{"formula": "Sr10Si10O", "sg": "Immm", "xc": "r²SCAN", "second-order elastic constant C11 [GPa]": 99.5, "second-order elastic constant C12 [GPa]": 23.3, "second-order elastic constant C13 [GPa]": 25.5, "second-order elastic constant C22 [GPa]": 108, "second-order elastic constant C23 [GPa]": 23.6, "second-order elastic constant C33 [GPa]": 88.2}
{"formula": "CsRb2TlCl6", "sg": "R-3", "xc": "r2SCAN+rVV10", "average Bader charge of Cs [e]": 0.87, "average Bader charge of Rb [e]": 0.88, "average Bader charge of Tl [e]": 1.41, "average Bader charge of Cl [e]": -0.67}